Computed values

MgLu2HfO6 [R-3] was studied in mBJ (remark: doubtful), where its hole mass (harmonic mean over directions) equals 4.445 m_e. ordered BeSe0.5S0.5 [Cmmm] was studied in r²SCAN, where its hole mass (harmonic mean over directions) equals 0.589 m_e, its highest zone-centre vibration of the computed cell equals 595.2 cm⁻¹ and its energy of mixing from BeS and BeSe in the P42/mnm structure equals 7.302 meV/atom. GaVO4 [Fd-3m] was studied in r²SCAN, where its hole mass (harmonic mean over directions) equals 1.877 m_e. GaSbO3 [R3m] was studied in mBJ (remark: doubtful), where its hole mass (harmonic mean over directions) equals 1.886 m_e. SrTeF6 [Fm-3m] was studied in r²SCAN, where its hole mass (harmonic mean over directions) equals 1.231 m_e. CaMg2PAs [P3m1] was studied in GLLB-SC, where its hole mass (harmonic mean over directions) equals 0.403 m_e. Within TPSS, CsLaLuF7 [Amm2] (remark: doubtful) is found to have a hole mass (harmonic mean over directions) of 5.867 m_e. Mg2Zn2CdO5 [Cm] was studied in r²SCAN, where its hole mass (harmonic mean over directions) equals 1.305 m_e, its highest zone-centre vibration of the computed cell equals 587.4 cm⁻¹ and its energy of mixing from Mg2Zn3O5 and Mg2Cd3O5 in the Imm2 structure equals 4.467 meV/atom. Fr2KYI6 [Fm-3m] was studied in HSE (remark: doubtful), where its hole mass (harmonic mean over directions) equals 1.260 m_e. Within TASK, RbKAuAs [Ama2] is found to have a hole mass (harmonic mean over directions) of 2.261 m_e. Na2InScSeS3 [Pm] was studied in GGA-PBEsol, where its hole mass (harmonic mean over directions) equals 0.480 m_e, its shear modulus (Hill average) equals 29.66 GPa, its Young's modulus (Hill average) equals 74.26 GPa, its Poisson's ratio (Hill average) equals 0.252 and its longitudinal speed of sound in a polycrystal equals 4.872 km/s. Within r²SCAN, K3BiF6 [R3] (remark: doubtful) is found to have a hole mass (harmonic mean over directions) of 7.018 m_e. Within SCAN, Na2Ca2SbBi [P4mm] (remark: doubtful) is found to have a hole mass (harmonic mean over directions) of 1.288 m_e. Within GGA-PBEsol, RbAlC2O6 [R-3] (remark: doubtful) is found to have a hole mass (harmonic mean over directions) of 3.898 m_e. Within BEEF-vdW, Ba2HfPdO6 [Fm-3m] (remark: doubtful) is found to have a hole mass (harmonic mean over directions) of 2.881 m_e. GaB2NP2 [P3m1] was studied in GGA-PBEsol, where its hole mass (harmonic mean over directions) equals 0.372 m_e, its shear modulus (Hill average) equals 132.5 GPa, its Young's modulus (Hill average) equals 314.3 GPa, its elastic constant C11 equals 368.8 GPa and its elastic constant C12 equals 70.25 GPa. Within r2SCAN+SOC, Hg2CuSbS4 [I-42m] is found to have a hole mass (harmonic mean over directions) of 0.875 m_e. Within r2SCAN+D3(BJ), HfZr2Se3S3 [P1] is found to have a hole mass (harmonic mean over directions) of 0.656 m_e, a highest zone-centre vibration of the computed cell of 308.9 cm⁻¹ and an energy of mixing from HfZr2Se6 and HfZr2S6 in the P-31m structure of 2.080 meV/atom. Within GGA-PBEsol, SrPbSn2O6 [R3] is found to have a hole mass (harmonic mean over directions) of 1.547 m_e, a shear modulus (Hill average) of 39.33 GPa, a Young's modulus (Hill average) of 104.8 GPa, a highest zone-centre vibration of the computed cell of 584.7 cm⁻¹, a Poisson's ratio (Hill average) of 0.332 and a longitudinal speed of sound in a polycrystal of 4.740 km/s. Within GGA-PBEsol, KLaTi2O6 [C2/m] is found to have a hole mass (harmonic mean over directions) of 1.424 m_e, a shear modulus (Hill average) of 39.84 GPa, a Young's modulus (Hill average) of 105.8 GPa, a Poisson's ratio (Hill average) of 0.327 and a longitudinal speed of sound in a polycrystal of 6.484 km/s. Within rSCAN, ordered K0.5Rb0.5GaTe2 [I422] is found to have a hole mass (harmonic mean over directions) of 0.627 m_e. BaY2S2Se2 [Cccm] was studied in GGA-PBEsol, where its hole mass (harmonic mean over directions) equals 0.968 m_e. Within TASK, MgAu2O4 [I41/a] is found to have a hole mass (harmonic mean over directions) of 0.910 m_e. ordered WS1.5Te0.25Se0.25 [Cm] was studied in r2SCAN+rVV10, where its hole mass (harmonic mean over directions) equals 0.836 m_e.